Computed values

We ran rev-vdW-DF2//r2SCAN+rVV10 on the reaction 1/2 O2(g) → O(surface) on Ge(110), with one H on each top Ge atom, after adsorbing 26.5 O per nm² (1.36 nm² cell) (remark: r2SCAN+rVV10 missed its lab check on metals; a rebuilt layer, which a real surface needn't reach) and found that its average ΔE of reaction over the coverage range from zero to the present coverage is -2.51 eV and its average ΔE of reaction over the coverage range from 17.7 per nm² to the present coverage is -2.30 eV.